Calculated properties

We ran r²SCAN+rVV10 on Y$_{4}$InAsTe$_{2}$ (P2/m) and found that its reflectance at a wavelength of 450 nm is 33 %, its reflectance at a wavelength of 550 nm is 33 %, its reflectance at a wavelength of 633 nm is 34 % and its reflectance at a wavelength of 650 nm is 34 %.
When Mg$_{2}$Au$_{2}$Zn (Immm) is calculated with r²SCAN, the reflectance at a wavelength of 450 nm is 72 %, the reflectance at a wavelength of 550 nm is 64 %, the reflectance at a wavelength of 633 nm is 65 % and the reflectance at a wavelength of 650 nm is 66 %.